Calculated properties

Within HSE06, monoclinic Fe2SbAsS2 in P2_1, No. 4 is found to have a calculated band gap of 1.39 eV.

A (001) slab of scheelite zirconium germanate (slab thickness = 10.5 Å) was studied in WC, where its calculated band gap equals 3.73 eV.